Crystal; Case; Theory; Remark; Log10 of the reaction probability per collision (100 °C, high-pressure limit); Log10 of the reaction probability per collision (200 °C, high-pressure limit); Log10 of the reaction probability per collision (300 °C, high-pressure limit); Log10 of the reaction probability per collision (400 °C, high-pressure limit)
homogeneous gas reaction in which WH(CH₃)₅ and AlH₃ swap ligands to yield WH₂(CH₃)₄ and AlH₂(CH₃); -; transition-state theory with Eckart tunneling on ωB97M-V//ωB97X-D3(BJ); "not checked against measurements; in ωB97M-V at 300 °C it's limited by collisions, so only an upper bound; overstated, as the saddle lies below the reactants; the pair may be trapped as a complex"; 0.0; 0.0; 0.0; 0.0
gas-phase reaction RuCl₂(CO)₃ + CH₃OH → Ru(CH₃O)Cl(CO)₃ + HCl; -; transition-state theory with Eckart tunneling on ωB97M-V//ωB97X-D3(BJ) (ωB97X-V for some structures); "this method missed its lab check on rates; the pair may be trapped as a complex"; -9.0; -7.7; -7.1; -6.7
gas-phase reaction SiClF(CH₃)₂ + HF → SiClF₂CH₃ + CH₄; -; transition-state theory with Eckart tunneling on ωB97M-V//ωB97X-D3(BJ); this method missed its lab check on rates; -23.8; -19.8; -17.1; -15.2
gas-phase insertion TaH3Cp2 + GeH2 → TaH2(GeH3)Cp2; -; transition-state theory with Eckart tunneling on ωB97M-V//ωB97X-D3(BJ); "this method missed its lab check on rates; in ωB97M-V at 300 °C it's limited by collisions, so only an upper bound; overstated, as the saddle lies below the reactants; may be far slower at low pressure"; 0.0; 0.0; 0.0; 0.0
homogeneous gas reaction in which GeH₂Cl₂ and AlH₃ swap ligands to yield GeH₃Cl and AlH₂Cl; -; transition-state theory with Eckart tunneling on ωB97M-V//ωB97X-D3(BJ); "not checked against measurements; overstated, as the saddle lies below the reactants"; -3.1; -3.3; -3.4; -3.5
WOCl₄(g) + CH₃CH(CH₃)OH(g) → WO(CH₃CH(CH₃)O)Cl₃(g) + HCl(g); -; transition-state theory with Eckart tunneling on ωB97M-V//ωB97X-D3(BJ); "this method missed its lab check on rates; overstated, as the saddle lies below the reactants"; -4.2; -4.6; -4.8; -4.9
gas-phase reaction AlCl₂F + HF → AlClF₂ + HCl; -; transition-state theory with Eckart tunneling on ωB97M-V//ωB97X-D3(BJ); "this method missed its lab check on rates; in ωB97M-V at 300 °C it's limited by collisions, so only an upper bound; overstated, as the saddle lies below the reactants"; 0.0; -0.1; -0.3; -0.6
homogeneous gas reaction in which WH(O)F₃ and AlH₃ swap ligands to yield WH₂(O)F₂ and AlH₂F; -; transition-state theory with Eckart tunneling on ωB97M-V//ωB97X-D3(BJ) (ωB97X-V for some structures); "not checked against measurements; in ωB97M-V at 300 °C it's limited by collisions, so only an upper bound; overstated, as the saddle lies below the reactants; the pair may be trapped as a complex"; 0.0; 0.0; 0.0; 0.0
silylation channel of the gas-phase WBr₅ + SiHCl₃ reaction leading to W(SiCl₃)Br₄ + HBr; -; transition-state theory with Eckart tunneling on ωB97M-V//ωB97X-D3(BJ); "not checked against measurements; strong spin-orbit coupling is left out"; -23.8; -20.1; -17.6; -15.9
homogeneous gas reaction in which NbF₅ and GeH₄ swap ligands to yield NbHF₄ and GeH₃F; -; transition-state theory with Eckart tunneling on ωB97M-V//ωB97X-D3(BJ); not checked against measurements; -17.8; -14.7; -12.7; -11.3
the gas-phase reaction CH3CH2SH + SiCl(OSiH3)3 → HCl + Si(OSiH3)3(SCH2CH3); "second reactant: a molecular model of a chloride; surface modeled: silica"; transition-state theory with Eckart tunneling on ωB97M-V//ωB97X-D3(BJ); not checked against measurements; -22.5; -19.3; -17.2; -15.7
homogeneous gas reaction in which HfCl₄ and GeH₄ swap ligands to yield HfHCl₃ and GeH₃Cl; -; transition-state theory with Eckart tunneling on ωB97M-V//ωB97X-D3(BJ); not checked against measurements; -23.9; -19.6; -16.8; -14.8
gas-phase protolysis Ti(N(CH3)2)4 + (CH3)3CNH2 → Ti((CH3)3CNH)(N(CH3)2)3 + HN(CH3)2; -; transition-state theory with Eckart tunneling on ωB97M-V//ωB97X-D3(BJ); this method missed its lab check on rates; -13.8; -12.5; -11.5; -10.8
gas-phase ligand exchange Cu(acac)2 + Al(CH3)3 → Cu(acac)(CH3) + Al(acac)(CH3)2; acac: acetylacetonate; transition-state theory with Eckart tunneling on ωB97M-V//ωB97X-D3(BJ); "not checked against measurements; overstated, as the saddle lies below the reactants"; -6.0; -6.1; -6.1; -6.1
gas-phase reaction Rh(C₂H₄)₂(acac) + SiH₂Cl₂ → RhH(SiHCl₂)(C₂H₄)₂(acac); acac: acetylacetonate; transition-state theory with Eckart tunneling on ωB97M-V//ωB97X-D3(BJ); "this method missed its lab check on rates; may be far slower at low pressure"; -7.5; -7.2; -7.0; -6.9
gas-phase ligand exchange Cu(P(CH3)3)(acac) + SiH3N(CH3)2 → Cu(N(CH3)2)(P(CH3)3) + SiH3OC(CH3)(CHC(CH3)(O)); acac: acetylacetonate; transition-state theory with Eckart tunneling on ωB97M-V//ωB97X-D3(BJ); "not checked against measurements; in ωB97M-V at 300 °C it's limited by the products' separation, so only an upper bound"; -16.6; -13.1; -10.9; -9.9